reaction Ir(EtCp)(cod)* + O* → Ir(cyclo[C(CHCH3)CHCHCHCH])(cod)* + OH* on Ir(211) precovered with 7.7 O per nm², 1.82 nm² cell, cod: 1,5-cyclooctadiene
functional: r2SCAN+rVV10//rev-vdW-DF2
remark: the same calculation in rev-vdW-DF2 missed its lab check on clean surfaces' barriers
activation energy relative to the separately adsorbed reactants: 0.87 eV